Computed values

## tetragonal Ti₂SiSb₃ (P4̄m2)
DFT (PBEsol) results
elastic stiffness constant C33: 222.4 GPa
elastic stiffness constant C44: 66.80 GPa
free-carrier plasma energy averaged over all directions: 2.904 eV
ab-plane unscreened plasma frequency: 3.391 eV
ħω_p,c: 1.520 eV
product of resistivity and electron mean free path, averaged over directions: 24.23 10⁻¹⁶ Ω m²

## hexagonal Zr₆PtBi₂ (P6̄2m)
DFT (PBEsol) results
elastic stiffness constant C33: 169.3 GPa
elastic stiffness constant C44: 73.25 GPa
Γ-point frequency of the computational cell's topmost phonon branch: 216.1 1/cm
ν_H: 0.286
longitudinal sound velocity v_l (polycrystalline): 4.533 km s⁻¹
v_t (polycrystal): 2.482 km s⁻¹

## Pd2Ag2Al (I4/mmm)
hybrid DFT (HSE06) results
elastic stiffness constant C33: 147.1 GPa
elastic stiffness constant C44: 58.51 GPa
ν_H: 0.334
longitudinal sound velocity v_l (polycrystalline): 4.315 km s⁻¹
v_t (polycrystal): 2.152 km s⁻¹
Θ_D (elastic): 287.1 K

## hexagonal ZrPtIn (P6̄2m)
DFT (r2SCAN) results
elastic stiffness constant C33: 191.3 GPa
elastic stiffness constant C44: 83.51 GPa
ν_H: 0.309
longitudinal sound velocity v_l (polycrystalline): 4.630 km s⁻¹
v_t (polycrystal): 2.434 km s⁻¹
Θ_D (elastic): 300.7 K

## rhombohedral CsLaO₂ (R3m)
DFT (PBEsol) results
elastic stiffness constant C33: 113.1 GPa
elastic stiffness constant C44: 6.18 GPa
ν_H: 0.350

## Cu2VTe4 (P-42m)
rVV10 results
elastic stiffness constant C33: 33.21 GPa
elastic stiffness constant C44: 5.18 GPa
Γ-point frequency of the computational cell's topmost phonon branch: 298.3 1/cm
ν_H: 0.347

## tetragonal Co₂RuSi₂ (I4/mmm)
hybrid DFT (HSE06) results
elastic stiffness constant C33: 344.4 GPa
elastic stiffness constant C44: 32.86 GPa
ν_H: 0.404
longitudinal sound velocity v_l (polycrystalline): 6.176 km s⁻¹
v_t (polycrystal): 2.485 km s⁻¹
Θ_D (elastic): 367.1 K

## trigonal Ba₂H₃Cl (P3̄m1)
DFT (LDA) results
elastic stiffness constant C33: 50.37 GPa
elastic stiffness constant C44: 22.58 GPa
ν_H: 0.275
longitudinal sound velocity v_l (polycrystalline): 3.862 km s⁻¹
v_t (polycrystal): 2.151 km s⁻¹
Θ_D (elastic): 267.5 K